DFT results

Within LAK on r²SCAN geometries, an O atom (bonded to 2 In and 1 Zn; 3.23 Å from the defect) at an O vacancy holding one H (charge +1; as H on metal; the missing O was bonded to 1 In, 1 Ga and 1 Zn; nearest metals Zn at 1.9 Å, Ga at 2.0 Å, In at 2.2 Å, Ga at 2.6 Å and Ga at 2.9 Å) in amorphous InGaZnO4 (remark: such values missed their lab check; a learned potential made the glass) is found to have a ¹⁷O quadrupole coupling C_Q (eQV_zz/h) of 5.27 MHz.

An In atom (with a share of the trapped electrons; neighbours O at 2.14, 2.18, 2.32, 2.33 and 2.36 Å; nearest metal Ga at 2.64 Å; 5.54 Å from the defect) at an O vacancy holding one H (charge -1; as H on metal; the missing O was bonded to 2 In and 1 Ga; nearest metals In at 1.8 Å, In at 2.2 Å, Ga at 2.9 Å, Ga at 3.2 Å and Ga at 3.2 Å) in a-InGaO (In:Ga = 2:1) was studied in HSE06 on r²SCAN geometries (remark: such values missed their lab check, which had only other elements; a learned potential made the glass; it may ionize in a larger cell; metals trap two of the electrons, and in HSE06 such forms are almost never as stable as charge +1), where its ¹¹⁵In C_Q equals -339 MHz and its asymmetry parameter η of the electric field gradient tensor equals 0.34.